In on Si's site near the interface of amorphous SiO2 on amorphous InGaZnO4 (model 2), 5.7 Å into the amorphous SiO2 from interface 1, at a site bonded to 4 O by HSE06 hybrid DFT (remark: one site in one model) => net spin moment, q = +1 0.00 μ_B, shortest interatomic distance from the In atom to a bonded neighbour, O, charge state +1 1.943 angstrom, IAO partial charge on In (charge state +1) 1.44 e
vacancy on the Ge site near the interface of HfO₂/SiO₂ on Si₀.₇₅Ge₀.₂₅(001) pseudomorphic to Si, 1.7 Å from interface 4 on the Si₀.₇₅Ge₀.₂₅ side, lower Si₀.₇₅Ge₀.₂₅ (001) abutting SiO₂, 4×Si coordination by HSE06 hybrid DFT (remark: one site in one model; the defect moves or rebonds away from this site) => net spin moment, q = +1 1 μ_B, shortest Si–Si internuclear distance across the vacancy with defect charge q = +1 2.32 angstrom, largest Hirshfeld-projected spin on any one atom, an Ge atom, charge state +1 0.49 μ_B
Ga_Hf near the a-HfO₂/a-InGaZnO₄ interface, distance to interface 2 = 0.6 Å, in a-HfO₂, O coordination number 8 by HSE06 hybrid DFT (remark: one site in one model) => net spin moment, q = +1 0.00 μ_B, shortest interatomic distance from the Ga atom to a bonded neighbour, O, charge state +1 1.871 angstrom, IAO partial charge on Ga (charge state +1) 1.04 e
O vacancy near the interface of orthorhombic HfO₂(100) on amorphous SiO₂, 0.6 Å deep in the a-SiO₂ layer measured from interface 1, bonded to 1 Hf and 1 Si by HSE06 hybrid DFT (remark: one site in one model; the carrier is trapped on other atoms nearby) => net spin moment, q = -2 0.00 μ_B, minimum cross-vacancy Si-Hf distance, q = -2 4.78 angstrom
interstitial O near SiO₂ on Si-strained Si₀.₇₅Ge₀.₂₅(110), 0.3 Å deep in Si₀.₇₅Ge₀.₂₅ from interface 1, bonded to 2 Si in the 0 charge state and to 2 Si in the -2 state by HSE06 hybrid DFT (remark: one site in one model) => net spin moment, q = -2 0.00 μ_B, shortest interatomic distance from the O atom to a bonded neighbour, Si, charge state -2 1.731 angstrom, IAO partial charge on O (charge state -2) -0.97 e
an O vacancy with added N near the interface of amorphous HfO2 on amorphous InGaZn4O7, 2.7 Å into the amorphous InGaZn4O7 from interface 1 by HSE06 hybrid DFT (remark: one site in one model; the defect moves or rebonds away from this site; its depth differs with its charge) => net spin moment, q = +4 1 μ_B, shortest interatomic distance from the N atom to a bonded neighbour, O, charge state +4 1.309 angstrom, IAO partial charge on N (charge state +4) 0.13 e, largest Hirshfeld-projected spin on any one atom, an N atom, charge state +4 0.53 μ_B
O vacancy in the interface region of SiO₂ on relaxed Si₀.₂₅Ge₀.₇₅(001), distance to interface 1 = 5.4 Å, in a-SiO₂, Si coordination number 2 by HSE06 hybrid DFT (remark: one site in one model) => net spin moment, q = 0 0.00 μ_B, shortest Si–Si internuclear distance across the vacancy with defect charge q = 0 2.51 angstrom
one Cl atom on free-standing pristine graphene, at the transition state for passing through by HSE06-D3(BJ) on r2SCAN+rVV10 geometries (remark: bonds of the sheet break open) => net spin magnetic moment μ_s 1 μ_B